NZr₂ [#136], (101) face
functional: DFT (r2SCAN)
electron work function: 3.04 eV

LiNiSn [P63/mmc], (0001) surface, no spin
functional: DFT (r2SCAN)
electron work function: 3.42 eV

CN₂Nb₄ [#139], (100) face
functional: DFT (PBEsol)
electron work function: 3.46 eV

Te₁₀V₇ [#12], (401̄) face
functional: r2SCAN+rVV10
electron work function: 4.88 eV

Hf₂KN₃ [#164], (0001) face
functional: DFT (r2SCAN)
electron work function: 1.69 eV

Nb2N3 [Immm], (011) surface
functional: DFT (r2SCAN)
electron work function: 4.45 eV

O₄Ti₃ [#139], (100) face
functional: DFT (r2SCAN)
electron work function: 2.43 eV

Cu₂Ni₃Y [#191], (303̄1) face, no spin
functional: DFT (r2SCAN)
electron work function: 4.00 eV

NiCuZn2 [P4/mmm], (101) surface, no spin
functional: DFT (r2SCAN)
electron work function: 4.60 eV

CuNi₃Zn₄ [#123], (103) face, no spin
functional: DFT (r2SCAN)
electron work function: 4.59 eV

Al₅GeTi₂ [#65], (001) face
functional: DFT (PBEsol)
electron work function: 4.12 eV

Gd2GaHf3N3 [Cmcm], (130) surface
functional: DFT (r2SCAN)
electron work function: 3.25 eV

BaSb₂Sn [#140], (100) face
functional: r2SCAN+rVV10
electron work function: 4.53 eV

AlGa₂Ni₂ [#164], (011̄2) face, no spin
functional: DFT (r2SCAN)
electron work function: 4.79 eV

Ga₆KLi₄Ti₄ [#123], (001) face
functional: r2SCAN+rVV10
electron work function: 2.13 eV

AsSe₂TlZr₂ [#187], (0001) face
functional: r2SCAN+rVV10
electron work function: 2.91 eV

AgAl₃Ba [#107], (110) face
functional: DFT (r2SCAN)
electron work function: 3.52 eV

Au₂Ir₄KLu₂Sc₃ [#123], (001) face
functional: DFT (r2SCAN)
electron work function: 2.38 eV

CoFe₃Sc₂ [#194], (101̄2) face
functional: DFT (r2SCAN)
electron work function: 3.27 eV

La3Nd2Ge3 [P63/mcm], (11-22) surface
functional: DFT (r2SCAN)
electron work function: 3.05 eV

η-Hf₃N₂ [#166], (011̄5) face
functional: DFT (r2SCAN)
electron work function: 3.27 eV

Cu₂NiZn [#123], (221) face, no spin
functional: DFT (r2SCAN)
electron work function: 4.59 eV

γ′-AlCu₃, (121) face
functional: r2SCAN+rVV10
electron work function: 4.84 eV

Cu₂₈O₄Si [#215], (110) face
functional: DFT (r2SCAN)
electron work function: 4.46 eV

Fe₂MnSn₃ [#65], (221) face
functional: DFT (r2SCAN)
electron work function: 4.24 eV

GaH₂TcTh [#63], (112) face
functional: DFT (r2SCAN)
electron work function: 3.97 eV

O₃SrTa [#62], (001) face
functional: DFT (r2SCAN)
electron work function: 3.20 eV

Mo₄NiPt₃ [#59], (001) face
functional: DFT (r2SCAN)
electron work function: 5.19 eV

AsGe₃Te₄ [#44], (110) face
functional: r2SCAN+rVV10
electron work function: 4.13 eV

RbY2ThO2N2 [R-3m], (0001) surface
functional: r2SCAN+rVV10
electron work function: 2.56 eV

GeN₂Sc₃ [#194], (101̄0) face
functional: DFT (r2SCAN)
electron work function: 2.94 eV

Cu₂O₄Pd [#12], (100) face
functional: DFT (r2SCAN)
electron work function: 6.07 eV